Formula  Space group  System  Theory  Result  measured
vanadium disulfate  C2/m  -  r²SCAN+U+rVV10  distance between the nearest sulfur and oxygen atoms 1.41 Å; distance between the nearest vanadium and oxygen atoms 1.89 Å  -
Y$_{3}$FeZn  C2/m  -  r2SCAN meta-GGA  magnetic moment 0.13 Bohr magnetons per atom  -
Ba4BiP  P4/mmm  -  r²SCAN+rVV10  R at λ = 450 nm 34 %; R at λ = 550 nm 27 %; R at λ = 633 nm 24 %; R at λ = 650 nm 24 %  -
CaLaNi$_{6}$Pd$_{2}$B$_{2}$  P6/mmm  -  r2SCAN meta-GGA  color coordinate L* 80; color coordinate a* -3; b* 1; C*$_{ab}$ 3  -
MgPt$_{5}$Ag$_{2}$  I4/mmm  -  r2SCAN meta-GGA  C$_{abs}$/V of a small sphere in water (400–700 nm) 14 μm²/μm³; C$_{abs}$/V of a small sphere in water (700–1350 nm) 3.2 μm²/μm³  -
Rb3TiBr7  Cm  -  r²SCAN+rVV10  number of 4p electrons per rubidium atom in filled states 6.0; VBM-referenced center of mass of the occupied Rb 4p partial DOS -9.48 eV; number of 3d electrons per titanium atom in filled states 2.5; number of 4p electrons per bromine atom in filled states 5.5; VBM-referenced center of mass of the occupied Br 4p partial DOS -1.43 eV  -
La$_{2}$CdGeO$_{6}$  R$\bar{3}$  -  r2SCAN meta-GGA  energy offset between the first and second valence bands 0.00 eV  -
In(SH)S  Pmn21  -  r2SCAN meta-GGA  VBM-referenced center of mass of the occupied S 3p partial DOS -2.28 eV  -
Ru₂UZn  P4/mmm  -  r2SCAN meta-GGA  Bader volume averaged over U sites 17.2 Å3; Bader volume averaged over Ru sites 16.8 Å3; Bader volume averaged over Zn sites 12.1 Å3  -
Ba$_{2}$MgNpO$_{6}$  Fm$\bar{3}$m  -  r2SCAN meta-GGA  E above hull 0.0 meV per atom; atomization energy per atom 5.95 eV/atom; mass density 7.20 g/cc; energy of formation including the spin-orbit interaction -3.259 eV/atom  formation enthalpy = -3096.9 kJ/mol, or -3.2097 eV/atom (298.15 K)
SrAu$_{11}$Ga  C2/m  -  r2SCAN meta-GGA  ε$_{2}$ at 3 eV excluding the intraband (Drude) term 8.7; ε$_{2}$ at 5 eV excluding the intraband (Drude) term 5.0  -
Ag$_{3}$MnCl$_{7}$  Cm  -  r²SCAN+U+rVV10  ΔE$_{f}$ -0.76 eV/atom  -
Cu2Au3Zn2  C2/m  -  r2SCAN meta-GGA  ΔE$_{f}$ -0.10 eV/atom  -
Na3TaS4  Fdd2  -  r²SCAN+SOC  VB spin splitting 3 meV; conduction-band spin splitting 0.00 meV  -
Cs$_{5}$AuBr$_{4}$  I4/mmm  -  r²SCAN+rVV10  E above hull 56 meV per atom; atomization energy per atom 3.02 eV/atom; mass density 4.19 g/cc; energy of formation including the spin-orbit interaction -1.642 eV/atom  -
CeI₆K₂  R3̄  -  r²SCAN+rVV10 shifted to the HSE06 gap  refractive index in the long-wavelength limit 2.07; electronic part of the relative permittivity (ε$_{el}$) 4.30; refractive index n (λ = 589 nm) 2.46; zero-frequency electronic birefringence Δn(0) 0.013; birefringence (λ = 589 nm) 0.029; E$_{onset}$ (direct absorption, α = 1/μm) 2.23 eV  -
Pd2AuF6  C2/m  -  r²SCAN+rVV10  CBM effective mass 8.10 m₀  -
Gd$_{5}$Au$_{2}$Sb  I4/mcm  -  r2SCAN meta-GGA  V/N 27.3 A^3/atom  -
calcium pyrotantalate  Cmc2$_{1}$  -  r2SCAN meta-GGA  avg. Bader charge (Ca) 1.64 e; avg. Bader charge (Ta) 3.01 e; avg. Bader charge (O) -1.33 e  -
Rb$_{5}$CeO$_{4}$  Cmmm  -  r²SCAN+rVV10  number of 2p electrons per oxygen atom in filled states 5.0; DOS-weighted average of E − E$_{F}$ over occupied O 2p states -2.71 eV  -
Ca5PdAu4  P4/mmm  -  r2SCAN meta-GGA  real part ε$_{1}$ of the complex permittivity for 633 nm light -6.0; imaginary part of the dielectric constant at a wavelength of 633 nm 7.1  -
MnPdAu  Cm  -  r2SCAN meta-GGA  V$_{zz}$(Mn) -1.60 ×10²¹ V/m²; quadrupole asymmetry parameter for manganese 0.87; magnitude of the Mn quadrupole coupling constant 12.8 MHz; highest nuclear quadrupole resonance frequency of manganese 3.45 MHz; V$_{zz}$(Pd) 2.33 ×10²¹ V/m²; quadrupole asymmetry parameter for palladium 0.62  -
CsTaCl6  C2/c  -  r²SCAN+rVV10  distance between the nearest tantalum and chlorine atoms 2.36 Å; distance between the nearest cesium and chlorine atoms 3.56 Å  -
Zr5S8  C2/m  -  r2SCAN meta-GGA  color coordinate L* 51; color coordinate a* 3; b* -16; C*$_{ab}$ 16  -
Ca8SbAs5  I-4  121Sb Mössbauer spectrum  r²SCAN+rVV10  isomer shift at Sb nuclei (InSb standard) 0.75 mm/s; Sb Mössbauer quadrupole coupling constant e²qQ -2.53 mm/s; V$_{zz}$(Sb) 5.76 ×10²¹ V/m²; quadrupole asymmetry parameter for antimony 0.00  -
Rb4CuZn3F12  I4/mmm  -  r²SCAN+U  V/N 13.9 A^3/atom  -
Ti$_{4}$CBi$_{2}$  I4/mmm  -  r2SCAN meta-GGA  d(log moment)/d(log volume) 4.20; bulk modulus 83.2 GPa  -
Mg$_{17}$RhAl$_{11}$  Cm  -  r2SCAN meta-GGA  V/N 19.3 A^3/atom  -
MnRhPdZn  F$\bar{4}$3m  -  r2SCAN meta-GGA  real part ε$_{1}$ of the complex permittivity for 633 nm light 0.76; imaginary part of the dielectric constant at a wavelength of 633 nm 22  -
Sc$_{3}$Ru$_{3}$BP$_{2}$  P$\bar{6}$2m  -  r2SCAN meta-GGA  V$_{zz}$(P) -3.79 ×10²¹ V/m²; quadrupole asymmetry parameter for phosphorus 0.00  -
PuOs2Si2  I4/mmm  -  r2SCAN meta-GGA  J$_{s}$ 0.76 T; spin polarization at the Fermi level 8 %  -
CaMnOSe  Pnma  -  r2SCAN meta-GGA  E above hull 0.0 meV per atom; atomization energy per atom 4.79 eV/atom; mass density 4.04 g/cc  -